* Fe₂Pd₂Ni₅ (C2/m): r2SCAN+rVV10 calculated VBM–CBM gap 0.00 eV
* NiP₂ (Pnnm), Ag_Ni defect, doped with 12.5% silver: r2SCAN length of lattice vector a 4.400 Å, b 5.519 Å, c-axis lattice parameter 3.522 Å, average bond length at the dopant site (6 nearest neighbors) 2.442 Å, change in cell volume per atom 3.934 %
* Pb7Ge5O16 (Pm): r2SCAN theoretical density 7.204 g/cm³, mean nearest-neighbour distance 2.033 Å, length of lattice vector a 8.505 Å, b 6.453 Å, c-axis lattice parameter 8.692 Å, cell angle beta (conventional cell) 90.15 degrees
* Li₃BrI₂ (Imm2): r2SCAN+rVV10 enthalpy of formation -1.67 eV per atom